DFT results

Crystal & Symmetry & System & Method & Remark & Result \\
\hline
SnAg$_{2}$GeBr$_{6}$ & R3 & neutral germanium vacancy defect, 40-atom cell & HSE & - & calculated widest gap near the Fermi level 1.853 eV; calculated gap between filled and empty levels 0.462 eV \\
rhombohedral FeBiO$_{3}$ & - & substitutional copper impurity at the iron site, 1 in 8 & HSEsol & - & calculated widest gap near the Fermi level 2.077 eV; calculated gap between filled and empty levels 2.077 eV; net spin moment of the cell 3 μB; largest spin moment on one atom 4.036 μB \\
Nb$_{2}$SrBa$_{3}$O$_{9}$ & P$\bar{3}$m1 & substitutional silicon impurity at the oxygen site (6-fold site), 1 in 18 & HSE & doubtful & calculated widest gap near the Fermi level 1.101 eV; net spin moment of the cell 0.500 μB; largest spin moment on one atom 0.164 μB \\
Sr3Ga3Ge2TaO14 & P321 & neutral Ge vacancy, 46-atom cell & GAM & - & calculated widest gap near the Fermi level 0.841 eV; calculated gap between filled and empty levels 0.000 eV \\